DFT results

[r²SCAN-D4/SMD//B3LYP-D4 with 12 explicit outer waters] couple [TiOCl2(OH)(H2O)2]⁻(aq)/[TiCl2(OH)3(H2O)]²⁻(aq) (remark: the method's mean absolute error on like measurements is 0.30 V): standard reduction potential vs SHE = -1.01 V
[ωB97M-V/SMD//B3LYP-D4 with no outer waters and a literature proton hydration energy] [Cu(C6H15NO3)(H2O)]²⁺/[Cu(C6H15NO3)(H2O)]⁺ redox pair in water, ligand, in any protonation state: triethanolamine (remark: this method missed its lab check; the method's mean absolute error on like measurements is 0.49 V; a structure keeps a stray imaginary mode): standard reduction potential vs SHE = 0.37 V
[ωB97M-V/C-PCM//B3LYP-D4 with no outer waters] aqueous half-reaction [SbF4(OH)2]⁻ + 2 H⁺ + 2 e⁻ ⇌ [SbF4(H2O)]⁻ + H2O (remark: the same calculation in ωB97M-V/SMD missed its lab check): standard reduction potential vs SHE = 0.46 V
[ωB97M-V/SMD//B3LYP-D4 with no outer waters and a literature proton hydration energy] [Ru(HO2)2(H2O)4]²⁺/[Ru(HO2)2(H2O)4]⁺ redox pair in water, ligand, in any protonation state: peroxide (remark: this method missed its lab check; the method's mean absolute error on like measurements is 0.49 V; a ligand is largely a radical, so the oxidation state is only formal): standard reduction potential vs SHE = 1.73 V
[ωB97M-V/C-PCM//B3LYP-D4 with no outer waters and a literature proton hydration energy] [Ce(C10H12N2O8)(H2O)2](aq) + e⁻ ⇌ [Ce(C10H12N2O8)(H2O)2]⁻(aq), ligand, in any protonation state: ethylenediaminetetraacetate (remark: the same calculation in ωB97M-V/SMD missed its lab check): standard reduction potential vs SHE = 1.21 V
[ωB97M-V/C-PCM//B3LYP-D4 with no outer waters and a literature proton hydration energy] half-cell reaction [Cu(C6H4O2)2]²⁻(aq) + e⁻ ⇌ [Cu(C6H4O2)2]³⁻(aq), ligand, in any protonation state: catecholate (remark: the same calculation in ωB97M-V/SMD missed its lab check): standard reduction potential vs SHE = -1.68 V